one H2S molecule on free-standing nanoporous graphene (one C6 ring removed, 6 pore-edge C atoms replaced by O) | RPBE-D3(0) on r²SCAN+rVV10 geometries (remark: r2SCAN+rVV10 missed its lab check on the few such cases measured; partly strain, at r2SCAN+rVV10's lattice constant) | ΔE (free gas → permeation TS) 1.30 eV | ΔE‡ for passage through the sheet from the physisorption well 1.54 eV